Calculated properties

At the PBE+D4 level, the (110) facet of fluorite-type Al<sub>2</sub>Cu (6.1-Å-thick slab) shows a vacuum work function of 4.53 eV. According to DFT (PBE), the (100) facet of ordered W<sub>0.5</sub>Mo<sub>0.5</sub> [Cmmm] (9.5-Å-thick slab) has a vacuum work function of 4.01 eV. At the PBE+D3(BJ) level, a freestanding sheet of Hf<sub>2</sub>Sn<sub>2</sub>Se<sub>3</sub>S<sub>5</sub> [Cm] (2 layers thick) (remark: doubtful) shows a vacuum work function of 6.23 eV. According to DFT (PBEsol), the (11-20) facet of NiAs-type NiTe [P6<sub>3</sub>/mmc] (4.0-Å-thick slab) has a vacuum work function of 4.35 eV. According to DFT (PBE), the (10-10) facet of RhCo<sub>2</sub> [P-3m1] (9.0-Å-thick slab) has a vacuum work function of 4.62 eV. At the DFT-LDA level, the (110) facet of ordered CoGa<sub>0.5</sub>Al<sub>0.5</sub> [P4/mmm] (6.1-Å-thick slab) shows a vacuum work function of 5.04 eV. According to DFT (PBEsol), the (111) surface of L12 NiAu3 [Pm-3m] (4.6 Å film) has a vacuum work function of 5.45 eV. According to DFT (PBE), the (11-20) surface of GeSiC [P3m1] (6.7 Å film) has a vacuum work function of 4.51 eV. At the DFT (PBE) level, a sheet of 1T-PtSe2 [P-3m1] (5 layers) (remark: doubtful) shows a vacuum work function of 4.73 eV. At the WC level, the (10-10) facet of Ni<sub>2</sub>Ge<sub>3</sub> [P-3m1] (7.0-Å-thick slab) shows a vacuum work function of 4.38 eV. At the DFT-LDA level, the (010) facet of HfNb<sub>2</sub>TiC<sub>4</sub> [C2/m] (6.3-Å-thick slab) shows a vacuum work function of 4.16 eV. At the PW91 level, the (010) facet of ZrNb<sub>2</sub> [Fmmm] (9.9-Å-thick slab) shows a vacuum work function of 4.32 eV. At the DFT (PBEsol) level, the (100) surface of LaRu2Si2 [I4/mmm] (4.2 Å film) shows a vacuum work function of 4.19 eV. According to DFT-LDA, a freestanding sheet of Zn<sub>2</sub>PBr [P3m1] (3 layers thick) (remark: doubtful) has a vacuum work function of 4.32 eV. At the DFT (PBEsol) level, a (110) slab of PtCdPb (approximately 9 Å thick, with Hg on the outermost Cd sites) shows a vacuum work function of 4.42 eV. At the DFT (PBEsol) level, the (010) facet of PtPdSi<sub>2</sub> [Pmc2<sub>1</sub>] (18.0-Å-thick slab) shows a vacuum work function of 4.84 eV. According to r2SCAN+rVV10, a freestanding sheet of MoSeTe [Pnma] (2 layers thick) has a vacuum work function of 4.73 eV. According to DFT-LDA, a freestanding sheet of TiOBr [Pmmn] (2 layers thick) has a vacuum work function of 5.08 eV. According to DFT-LDA, the (11-20) surface of HgGeSb2 [R3m] (6.7 Å film) has a vacuum work function of 4.90 eV. At the revPBE level, the (10-10) facet of Ti<sub>3</sub>CN<sub>2</sub> [P-3m1] (10.4-Å-thick slab) shows a vacuum work function of 3.39 eV. According to DFT (PBEsol), the (001) facet of VO<sub>2</sub>(R) (4.2-Å-thick slab) has a vacuum work function of 4.78 eV. When VO2 (P21/c) is measured, the work function is 4.81 eV. At the DFT (PBEsol) level, the (110) facet of C11b FeAl<sub>2</sub> (10.5-Å-thick slab) (remark: doubtful) shows a vacuum work function of 4.46 eV. According to DFT (PBE), the (11-20) facet of ordered Mg<sub>0.25</sub>Zn<sub>0.75</sub>O [R-3m] (4.6-Å-thick slab) has a vacuum work function of 4.73 eV. According to optB88-vdW, a freestanding sheet of PdTaNbS<sub>6</sub> [Cm] (layer count 1) has a vacuum work function of 5.73 eV. At the WC level, the (010) facet of orthorhombic NiGe (6.9-Å-thick slab) shows a vacuum work function of 4.48 eV. According to r2SCAN meta-GGA, the (010) facet of TaW<sub>3</sub>Ag [Cm] (9.1-Å-thick slab) has a vacuum work function of 4.79 eV. According to DFT (PBE), the (100) facet of Ag<sub>3</sub>Sb [Pmmn] (7.2-Å-thick slab) has a vacuum work function of 4.57 eV. At the DFT (PBEsol) level, the (110) facet of AuCu<sub>2</sub>Sn<sub>3</sub> [C2/m] (12.4-Å-thick slab) shows a vacuum work function of 4.45 eV. At the DFT (PBEsol) level, the (100) facet of BaRh<sub>2</sub>AsP [I4mm] (7.9-Å-thick slab) shows a vacuum work function of 3.85 eV. According to DFT (PBE), a (110) slab of TiO<sub>2</sub> (approximately 13 Å thick, with S on the outermost O sites) (remark: doubtful) has a vacuum work function of 5.67 eV. At the r2SCAN meta-GGA level, the (010) facet of PtPdMg<sub>2</sub> [C2/m] (6.0-Å-thick slab) shows a vacuum work function of 3.85 eV. According to rev-vdW-DF2, a freestanding sheet of NbW<sub>2</sub>S<sub>4</sub>Se<sub>2</sub> [Cm] (layer count 1) (remark: doubtful) has a vacuum work function of 5.93 eV.